According to PET-OMat-S (machine-learned potential), WMoO6 (space group #38) (+3% [010] uniaxial strain) has a strain energy of 5.553 meV per atom and a σ (uniaxial, tension positive) of 3.968 GPa.
According to MACE-MPA-0 (machine-learned potential), epsilon-Ti2N (+3% [100] uniaxial strain) has a strain energy of 6.774 meV per atom and a σ (uniaxial, tension positive) of 5.729 GPa.
According to GFN1-xTB (tight binding), CoPtNi2Si4 (space group Pm) (+1% uniaxial strain along [001]) (remark: doubtful: it relaxed to a cell whose proportions differ from the given one's by over 8%) has a strain energy of 0.444 meV per atom and a σ (uniaxial, tension positive) of 0.930 GPa.
At the PET-OMAD-S (machine-learned potential) level, In2GaAlN4 (space group Cm) (+0.75% uniaxial strain along [100]) shows a strain energy of 0.444 meV per atom and a σ (uniaxial, tension positive) of 1.457 GPa.
According to PET-OMAD-S (machine-learned potential), GaAlAsSb (space group #156) (+1.6% [0001] uniaxial strain) has a strain energy of 2.110 meV per atom and a σ (uniaxial, tension positive) of 1.685 GPa.
According to PET-OMAD-S (machine-learned potential), HfMoN2 (space group #187) (+1.5% isotropic strain within the (0001) plane) has a strain energy of 6.371 meV per atom and a mean biaxial stress (tension positive) of 6.494 GPa.
According to DFT (LDA), CuAu-ordered Ga2AsSb (under biaxial strain of +2.4% in the (001) plane, other dimensions fixed) has a strain energy of 12.02 meV per atom and a mean biaxial stress (tension positive) of 3.053 GPa.
According to DFT-PBE, zincblende InAs (space group #216) (-2% isotropic strain within the (001) plane) (remark: doubtful: it includes the strain energy of another functional's geometry) has a strain energy of 13.71 meV per atom.